## BaPbLu4O8 [#38], (001) in-plane biaxial strain of +3%
DFT-r2SCAN results
remark: without LO-TO splitting
top zone-centre optical mode: 547 cm^-1

## Cd4SSe3 [#115]
DFT-PBEsol results
ΔHf: -0.58 eV atom⁻¹

## CdInGa4 [#119]
HISS results
atomic volume: 20.9 A^3/atom

## Ca3AlO [#221], uniaxial strain ∥ [110]: -0.5%
DFT-PBEsol results
remark: doubtful: the k-mesh, or the interpolation on it, may be too coarse; without LO-TO splitting
top zone-centre optical mode: 284 cm^-1